Q: What does PET-OMAD-S (machine-learned potential) give for HfTi2PtAu2Al3 in Amm2, #38?
A: The average volume per atom is 17 A^3/atom.

Q: What does PET-OMat-S (machine-learned potential) give for Cr2CoNi5 in I4/mmm, #139?
A: The average volume per atom is 11 A^3/atom.

Task: estimate the DFT-HSE06 result for SrLaCuTe3 in P2_1/m, #11.
Answer: average volume per atom 33 A^3/atom

Q: What does DFT-PBEsol give for CuIn6Sb2 in P-62m?
A: The average volume per atom is 24 A^3/atom.